Ba2MgAl in Cmcm, #63
functional: r²SCAN
average Ba Bader charge: 0.95 e
average Mg Bader charge: 0.54 e
average Al Bader charge: -2.44 e

Sc3Co2Si4 in C2/m, #12
functional: r²SCAN
average Sc Bader charge: 1.54 e
average Co Bader charge: -0.85 e
average Si Bader charge: -0.73 e